Formula	Space group	Functional	Remark	Formation energy referenced to the C2 phases of Ga5N3As2 and Al5N3As2 [meV per atom]
Al3As2Ga2N3	C2, #5	vdW-DF-cx	doubtful: it includes the strain energy of another functional's geometry	36.18
Al4As2GaN3	P1, #1	DFT-LDA	doubtful: it includes the strain energy of another functional's geometry	17.69
AlAs2Ga4N3	P1, #1	r2SCAN meta-GGA	-	9.986